Calculated properties

Ru(0001), with a quarter layer of O in hcp hollows (2×2), surface Ru atom (bonded to 9 Ru, and to N of the adsorbate; 1.2 Å below the adsorbate-free surface's top heavy atom) beside intact adsorbed N2H4, coverage 0.99 per nm² | r2SCAN+rVV10 | min. Ru-Ru bond distance: 2.59 Å | longest Ru–Ru bond length: 2.72 Å | d(Ru–N_ads): 2.18 Å